LDA run on co-substituted antipolar Pbca-ZrO2 with Nb at a cation fraction of 12.5% and N at an anion fraction of 6.25%, fully relaxed Zr28Nb4O60N4 supercell, one special quasi-random structure (remark: not checked against measurements) finished: ΔE vs. Pca2_1 = -4.9 meV per formula unit
HSE06 on r2SCAN+rVV10 geometries run on Ti:Hf0.5Zr0.5O2 in the non-polar Pbcn phase, 12.5% Ti on cation sites, fully relaxed Hf14Zr14Ti4O64 supercell, one special quasi-random structure (remark: not checked against measurements) finished: ΔE vs. Pca2_1 = -21.2 meV per formula unit
PBEsol run on gadolinium and niobium co-doped HfO2, antipolar orthorhombic phase (Pbca), at 3.12% and 3.12% of cation sites, respectively, fully relaxed Hf30GdNbO64 supercell, one special quasi-random structure (remark: not checked against measurements) finished: ΔE vs. Pca2_1 = -16.7 meV per formula unit
LDA run on monoclinic Hf0.5Zr0.5O2 (P21/c) alloyed with Y and Ta at 3.12% and 3.12% of the metal sites, respectively, fully relaxed Hf15Zr15YTaO64 supercell, one special quasi-random structure (remark: not checked against measurements) finished: ΔE vs. Pca2_1 = -41.2 meV per formula unit
LDA run on t-HfO2 (space group P42/nmc) with uncompensated vacancies on 6.25% of the O sublattice, Hf32O60 periodic cell, no epitaxial constraint, relaxed lattice (remark: the same calculation in r2SCAN+rVV10 missed its lab check; the tetragonal cell is distorted, and is tetragonal only on average) finished: ΔE vs. Pca2_1 = 45.2 meV per formula unit
PBEsol run on monoclinic (P21/c) ZrO2 with Y on 12.5% of the cation sites and F on 6.25% of the anion sites, stress-free, one quasi-random Zr28Y4O60F4 cell (remark: not checked against measurements) finished: ΔE vs. Pca2_1 = -45.3 meV per formula unit
LDA run on antipolar Pbca phase of Hf0.25Zr0.75O2 with 3.12% Ce substitution on the cation sublattice, fully relaxed Zr24Hf7CeO64 supercell, one special quasi-random structure (remark: not checked against measurements) finished: ΔE vs. Pca2_1 = -13.2 meV per formula unit
HSE06 on r2SCAN+rVV10 geometries run on Sb-doped Pbcn Hf0.5Zr0.5O2 (6.25 cat.% Sb) with compensating O vacancies on 1.56% of O sites, fully relaxed Hf15Zr15Sb2O63 supercell, one special quasi-random structure (remark: not checked against measurements) finished: ΔE vs. Pca2_1 = 29.3 meV per formula unit
LDA run on antipolar Pbca polymorph of ZrO2 co-substituted with yttrium (6.25% of metal sites) and gadolinium (6.25% of metal sites) and compensated by oxygen vacancies (3.12% of oxygen sites), fully relaxed Zr28Y2Gd2O62 supercell, one special quasi-random structure (remark: not checked against measurements; a more distorted form of the stress-free polar phase is lower) finished: ΔE vs. Pca2_1 = -20.3 meV per formula unit
r2SCAN+rVV10 run on tetragonal (P42/nmc) HfO2 with Y on 12.5% of the cation sites and F on 6.25% of the anion sites, stress-free, one quasi-random Hf28Y4O60F4 cell (remark: this method missed its lab check; the tetragonal cell is distorted, and is tetragonal only on average) finished: ΔE vs. Pca2_1 = 36.6 meV per formula unit
HSE06 on r2SCAN+rVV10 geometries run on antipolar orthorhombic (Pbca) Hf0.5Zr0.5O2 with Sc on 12.5% of the cation sites and compensating vacancies on 3.12% of the O sites, stress-free, one quasi-random Hf14Zr14Sc4O62 cell (remark: not checked against measurements) finished: ΔE vs. Pca2_1 = -0.4 meV per formula unit
r2SCAN run on monoclinic P21/c Hf0.5Zr0.5O2 with 9.38% cation-site Mg doping and 4.69% of O sites vacant for charge compensation, fully relaxed Zr15Hf14Mg3O61 supercell, one special quasi-random structure (remark: not checked against measurements) finished: ΔE vs. Pca2_1 = -50.1 meV per formula unit
PBEsol run on co-substituted antipolar Pbca-ZrO2 with Ga at a cation fraction of 3.12% and F at an anion fraction of 1.56%, fully relaxed Zr31GaO63F supercell, one special quasi-random structure (remark: not checked against measurements) finished: ΔE vs. Pca2_1 = -6.0 meV per formula unit
PBEsol run on monoclinic (P21/c) HfO2 with Mn on 9.38% of the cation sites and compensating vacancies on 4.69% of the O sites, stress-free, one quasi-random Hf29Mn3O61 cell (remark: not checked against measurements; the polar phase is strongly distorted) finished: ΔE vs. Pca2_1 = -44.3 meV per formula unit
PBEsol run on co-substituted antipolar Pbca-Hf0.5Zr0.5O2 with Sc at a cation fraction of 6.25% and F at an anion fraction of 3.12%, fully relaxed Hf15Zr15Sc2O62F2 supercell, one special quasi-random structure (remark: not checked against measurements) finished: ΔE vs. Pca2_1 = -12.7 meV per formula unit
r2SCAN+rVV10 run on Y+Mo co-substituted ZrO2 with the tetragonal P42/nmc structure (cation-site fractions: 12.5% Y, 6.25% Mo), fully relaxed Zr26Y4Mo2O64 supercell, one special quasi-random structure (remark: this method missed its lab check) finished: ΔE vs. Pca2_1 = -30.3 meV per formula unit